First-principles data

| crystal | symmetry | case | theory | remark | result |
|---|---|---|---|---|---|
| Sn1 Sr2 | Pnma | N(Sn) defect | r²SCAN with HSE06 band edges | - | zero phonon line (hole capture at charge 0) 0.34 eV; relaxation energy (hole capture at charge 0) 0.21 eV; mean phonon energy (hole capture at charge 0) 24 meV; lower bound on the Huang Rhys factor (hole capture at charge 0) 8.5; classical barrier to nonradiative capture (hole capture at charge 0) 0.02 eV |
| ZrMoO5 | C2/c | (100) surface, ending in O over O and ZrMoO, from the bulk band edges | HSE06 hybrid DFT | - | ionization potential 8.0 eV |
| O1 Zn1 | - | Cu(Zn) defect | HSE06 hybrid DFT | - | zero phonon line (electron capture at charge +1) 2.34 eV; relaxation energy (electron capture at charge +1) 0.66 eV; mean phonon energy (electron capture at charge +1) 67 meV; lower bound on the Huang Rhys factor (electron capture at charge +1) 9.8; classical barrier to nonradiative capture (electron capture at charge +1) 1.06 eV; emission peak if radiative (electron capture at charge +1) 1.68 eV |
| zinc-blende SiGe | F-43m | C on Si's site next to a vacancy of Ge, an ordered alloy | r2SCAN meta-GGA | C_Si–v_Ge(0) can rearrange into a lower defect; C_Si(0) can rearrange into a lower defect; v_Ge(0) can rearrange into a lower defect | binding energy (positive if they attract) (C_Si(0) + v_Ge(0) → C_Si–v_Ge(0)) 0.34 eV |